Compound & Symmetry & Theory & ε$_s$ \\
\hline
HfZr3O8 & P-42m & PBEsol & 54.1 \\